compound; space group; case; functional; remark; result; experiment
tetragonal Ag₂CaO₄; #88; -; hybrid DFT (HSE06); -; calculated direct gap Eg,dir 2.606 eV; -
tetragonal K₂Ca₂BiAs; #99; under biaxial strain of +1.5% in the (001) plane; hybrid DFT (HSE06); -; calculated direct gap Eg,dir 1.655 eV; -
monoclinic ordered Cu₂ZrSe₁.₅S₁.₅; #8; under biaxial strain of -3% in the (001) plane; DFT (PBEsol); doubtful: the gap is so narrow that the bands may be crossed or inverted; calculated direct gap Eg,dir 0.233 eV; -
monoclinic ordered In₀.₇₅Al₀.₂₅Sb; #6; -; hybrid DFT (HSE06); -; calculated direct gap Eg,dir 0.716 eV; -
Ga4AsPSb2; I-4; +1.5% uniaxial strain along [100]; B3LYP; -; "calculated direct gap Eg,dir 0.880 eV; strain energy Es 1.411 meV per atom; uniaxial stress (tension positive) 1.157 GPa"; -
MgTiRhAl; F-43m; on the lattice of MgTiRhGa; DFT (r2SCAN); -; calculated direct gap Eg,dir 1.519 eV; -
tetragonal ordered Al₀.₅In₀.₅N; #115; -; hybrid DFT (HSE06); -; calculated direct gap Eg,dir 2.254 eV; Al0.5In0.5N (alloy, wurtzite, P63mc): optical gap = 2.56 eV (film, sputtered on sapphire, degenerate n-type 10^20-10^21 cm-3, Burstein-Moss shifted)
monoclinic ordered Cd₀.₂₅Hg₀.₅Mg₀.₂₅S; #8; -; DD-r²SCANH; -; calculated direct gap Eg,dir 1.909 eV; -
CsZnBiF6; P312; -0.5% biaxial strain in the (10-10) plane; r²SCANh; -; calculated direct gap Eg,dir 6.030 eV; -
tetragonal Ca₃ZnO₄; #139; -; vdW-DF; -; calculated direct gap Eg,dir 2.662 eV; -
cubic TiMnRhGe; #216; under biaxial strain of +0.8% in the (001) plane; TASK; -; calculated direct gap Eg,dir 0.427 eV; -
monoclinic HgCd₂STe₂; #8; -; B3LYP; -; calculated direct gap Eg,dir 1.128 eV; -